According to DFT-r2SCAN, Na4SnS4 in P-421c has an electron density-of-states effective mass of 0.36 m_e, a NC (300 K) of 5.5e+18 cm⁻³, an energy difference between the first and second conduction bands of 0.41 eV, an effective mass of holes of 1.5 m_e, a valence-band density-of-states effective mass of 2.5 m_e and a valence-band effective DOS at 300 K of 1e+20 cm⁻³.
According to r²SCAN+rVV10, orthorhombic CaLaAuTe3 in Cmcm has an electron density-of-states effective mass of 0.90 m_e, a NC (300 K) of 2.1e+19 cm⁻³, an energy difference between the first and second conduction bands of 0.01 eV, an effective mass of holes of 0.74 m_e, a valence-band density-of-states effective mass of 0.98 m_e and a valence-band effective DOS at 300 K of 2.4e+19 cm⁻³.
According to r²SCAN+rVV10, monoclinic Cs2Rb3TlCl6 in C2/m has an electron density-of-states effective mass of 0.96 m_e, a NC (300 K) of 2.4e+19 cm⁻³, an energy difference between the first and second conduction bands of 0.46 eV, an effective mass of holes of 8.0 m_e, a valence-band density-of-states effective mass of 11 m_e and a valence-band effective DOS at 300 K of 8.6e+20 cm⁻³.
At the r²SCAN+rVV10 level, C36H26N8 in P-1 shows an electron density-of-states effective mass of 2.2 m_e, a NC (300 K) of 8.1e+19 cm⁻³, an energy difference between the first and second conduction bands of 0.87 eV, an effective mass of holes of 1.2 m_e, a valence-band density-of-states effective mass of 1.8 m_e and a valence-band effective DOS at 300 K of 6.2e+19 cm⁻³.
According to r²SCAN+rVV10, tetragonal Ca8AuSb5 in I-4 has an electron density-of-states effective mass of 5.4 m_e, a NC (300 K) of 3.2e+20 cm⁻³, an energy difference between the first and second conduction bands of 0.16 eV, an effective mass of holes of 0.89 m_e, a valence-band density-of-states effective mass of 2.1 m_e and a valence-band effective DOS at 300 K of 7.7e+19 cm⁻³.
At the r²SCAN+rVV10 level, orthorhombic CsCoNpS3 in Cmcm shows an electron density-of-states effective mass of 3.3 m_e, a NC (300 K) of 1.5e+20 cm⁻³, an energy separation to the next conduction band of the same spin of 0.00 eV, an effective mass of holes of 2.5 m_e, a valence-band density-of-states effective mass of 3.9 m_e and a valence-band effective DOS at 300 K of 1.9e+20 cm⁻³.
According to DFT-r2SCAN, rhombohedral Th3P2N2 in R-3m has an electron density-of-states effective mass of 2.1 m_e, a NC (300 K) of 7.6e+19 cm⁻³, an energy difference between the first and second conduction bands of 1.24 eV, an effective mass of holes of 1.2 m_e, a valence-band density-of-states effective mass of 2.4 m_e and a valence-band effective DOS at 300 K of 9.3e+19 cm⁻³.
According to r²SCAN+rVV10, tetragonal KLi2AgBr4 in I-42m has an electron density-of-states effective mass of 0.42 m_e, a NC (300 K) of 6.8e+18 cm⁻³, an energy difference between the first and second conduction bands of 1.84 eV, an effective mass of holes of 9.9 m_e, a valence-band density-of-states effective mass of 22 m_e and a valence-band effective DOS at 300 K of 2.6e+21 cm⁻³.
At the r²SCAN+U level, orthorhombic CsNiPdF5 in Imma shows an electron density-of-states effective mass of 5.1 m_e, a NC (300 K) of 2.8e+20 cm⁻³, an energy separation to the next conduction band of the same spin of 0.16 eV, an effective mass of holes of 1.4 m_e, a valence-band density-of-states effective mass of 3.6 m_e and a valence-band effective DOS at 300 K of 1.7e+20 cm⁻³.
According to DFT-r2SCAN, BiF3 in P-3c1 has an electron density-of-states effective mass of 6.1 m_e, a NC (300 K) of 3.8e+20 cm⁻³, an energy difference between the first and second conduction bands of 0.00 eV, an effective mass of holes of 4.9 m_e, a valence-band density-of-states effective mass of 13 m_e and a valence-band effective DOS at 300 K of 1.1e+21 cm⁻³.
At the DFT-r2SCAN level, Ag3Sc3TiSe8 in R-3m shows an electron density-of-states effective mass of 3.9 m_e, a NC (300 K) of 2e+20 cm⁻³, an energy difference between the first and second conduction bands of 0.00 eV, an effective mass of holes of 0.36 m_e, a valence-band density-of-states effective mass of 0.68 m_e and a valence-band effective DOS at 300 K of 1.4e+19 cm⁻³.
According to DFT-r2SCAN, monoclinic K3Cr11S18 in C2/m has an electron density-of-states effective mass of 3.5 m_e, a NC (300 K) of 1.7e+20 cm⁻³, an energy separation to the next conduction band of the same spin of 0.00 eV, an effective mass of holes of 9.2 m_e, a valence-band density-of-states effective mass of 6.4 m_e and a valence-band effective DOS at 300 K of 4e+20 cm⁻³.
According to r²SCAN+rVV10, tetragonal Rb2Ca2BiP in P4mm has an electron density-of-states effective mass of 0.24 m_e, a NC (300 K) of 2.9e+18 cm⁻³, an energy difference between the first and second conduction bands of 0.82 eV, an effective mass of holes of 1.9 m_e, a valence-band density-of-states effective mass of 12 m_e and a valence-band effective DOS at 300 K of 1e+21 cm⁻³.
At the DFT-r2SCAN level, monoclinic GaAl(PO4)2 in C2 shows an electron density-of-states effective mass of 0.57 m_e, a NC (300 K) of 1.1e+19 cm⁻³, an energy difference between the first and second conduction bands of 2.92 eV, an effective mass of holes of 5.0 m_e, a valence-band density-of-states effective mass of 4.5 m_e and a valence-band effective DOS at 300 K of 2.4e+20 cm⁻³.
At the r²SCAN+rVV10 level, KNa2SbCl6 in R3 shows an electron density-of-states effective mass of 1.8 m_e, a NC (300 K) of 6e+19 cm⁻³, an energy difference between the first and second conduction bands of 0.23 eV, an effective mass of holes of 23 m_e, a valence-band density-of-states effective mass of 25 m_e and a valence-band effective DOS at 300 K of 3.2e+21 cm⁻³.
According to r²SCAN+rVV10, tetragonal Fr2NbBr4Cl2 in I4/mmm has an electron density-of-states effective mass of 3.7 m_e, a NC (300 K) of 1.8e+20 cm⁻³, an energy separation to the next conduction band of the same spin of 0.04 eV, an effective mass of holes of 14 m_e, a valence-band density-of-states effective mass of 6.8 m_e and a valence-band effective DOS at 300 K of 4.4e+20 cm⁻³.